First-principles data

Calculations on tetragonal magnesium manganese selenide MgMnSe2 (P-4m2) (300 K) with r2SCAN+rVV10 yield a third-order anharmonic force in classically sampled thermal configurations as a percent of the harmonic force of 23, a four-phonon share of heat-carrying phonon scattering in per cent of 21 and a wave-like tunneling share of κ_L in percent of 0.00.

Calculations on Pb2Sb2O7 (Ima2) (at 300 K) with r2SCAN yield a third-order anharmonic force in classically sampled thermal configurations as a percent of the harmonic force of 14, a four-phonon share of heat-carrying phonon scattering in per cent of 15 and a wave-like tunneling share of κ_L in percent of 31.

With r2SCAN, we obtain for monoclinic CaPO3 (P21/c) (300 K) a third-order anharmonic force in classically sampled thermal configurations as a percent of the harmonic force of 15, a four-phonon share of heat-carrying phonon scattering in per cent of 11 and a wave-like tunneling share of κ_L in percent of 7.

With r2SCAN, we obtain for Sc2TiO5 (Cmcm) (at 300 K) a third-order anharmonic force in classically sampled thermal configurations as a percent of the harmonic force of 14, a four-phonon share of heat-carrying phonon scattering in per cent of 8 and a wave-like tunneling share of κ_L in percent of 8.

With r2SCAN, we obtain for tetragonal thulium pyrogermanate (600 K) a third-order anharmonic force in classically sampled thermal configurations as a percent of the harmonic force of 20, a four-phonon share of heat-carrying phonon scattering in per cent of 14 and a wave-like tunneling share of κ_L in percent of 26.

With r2SCAN+U, we obtain for wolframite-type manganese molybdate (P2/c) (600 K) a third-order anharmonic force in classically sampled thermal configurations as a percent of the harmonic force of 22, a four-phonon share of heat-carrying phonon scattering in per cent of 12 and a wave-like tunneling share of κ_L in percent of 22.

With r2SCAN, we obtain for rhombohedral lithium strontium osmium oxide LiSr3OsO6 (R-3c) (300 K) a third-order anharmonic force in classically sampled thermal configurations as a percent of the harmonic force of 17, a four-phonon share of heat-carrying phonon scattering in per cent of 12 and a wave-like tunneling share of κ_L in percent of 14.

Calculations on orthorhombic V2O3F (Imma) (600 K) with r2SCAN+U yield a third-order anharmonic force in classically sampled thermal configurations as a percent of the harmonic force of 21, a four-phonon share of heat-carrying phonon scattering in per cent of 12 and a wave-like tunneling share of κ_L in percent of 10.

With r2SCAN, we obtain for monoclinic SrCuSbOSe2 (P21/m) (300 K) a third-order anharmonic force in classically sampled thermal configurations as a percent of the harmonic force of 22, a four-phonon share of heat-carrying phonon scattering in per cent of 16 and a wave-like tunneling share of κ_L in percent of 21.

With r2SCAN+rVV10, we obtain for orthorhombic cesium holmium zinc telluride CsHoZnTe3 (Cmcm) (300 K) a third-order anharmonic force in classically sampled thermal configurations as a percent of the harmonic force of 22, a four-phonon share of heat-carrying phonon scattering in per cent of 11 and a wave-like tunneling share of κ_L in percent of 6.

With r2SCAN, we obtain for rhombohedral MgGe(BO3)2 (R-3) (300 K) a third-order anharmonic force in classically sampled thermal configurations as a percent of the harmonic force of 12, a four-phonon share of heat-carrying phonon scattering in per cent of 3 and a wave-like tunneling share of κ_L in percent of 2.

Calculations on CoMnSe2 (P-4m2) (at 300 K) with r2SCAN+rVV10 yield a third-order anharmonic force in classically sampled thermal configurations as a percent of the harmonic force of 22, a four-phonon share of heat-carrying phonon scattering in per cent of 18 and a wave-like tunneling share of κ_L in percent of 1.

With r2SCAN+rVV10, we obtain for spinel MgSc2Te4 (600 K) a third-order anharmonic force in classically sampled thermal configurations as a percent of the harmonic force of 29, a four-phonon share of heat-carrying phonon scattering in per cent of 20 and a wave-like tunneling share of κ_L in percent of 10.

With r2SCAN+U, we obtain for ScGaCr2O6 (R3) (at 600 K) a third-order anharmonic force in classically sampled thermal configurations as a percent of the harmonic force of 19, a four-phonon share of heat-carrying phonon scattering in per cent of 6 and a wave-like tunneling share of κ_L in percent of 8.

With r2SCAN+U, we obtain for tetragonal magnesium nickel oxide MgNi2O4 (I41/a) (300 K) a third-order anharmonic force in classically sampled thermal configurations as a percent of the harmonic force of 15, a four-phonon share of heat-carrying phonon scattering in per cent of 2 and a wave-like tunneling share of κ_L in percent of 2.

With r2SCAN, we obtain for tetragonal barium tin oxide Ba4Sn3O10 (I4/mmm) (300 K) a third-order anharmonic force in classically sampled thermal configurations as a percent of the harmonic force of 16, a four-phonon share of heat-carrying phonon scattering in per cent of 9 and a wave-like tunneling share of κ_L in percent of 8.